First-principles data

1. Cl₅CoCuK (C2/c): r2SCAN+U+rVV10 maximum integrated spin magnetization within an atomic sphere 2.57 μB
2. AlCoHfPd (F4̄3m): DFT-r2SCAN maximum integrated spin magnetization within an atomic sphere 1.59 μB